RhGdP in I41md
functional: r²SCAN
volume expansion per absorbed hydrogen atom: 1.8 Å3

β-Cu3Ti
functional: r²SCAN
volume expansion per absorbed hydrogen atom: 2.7 Å3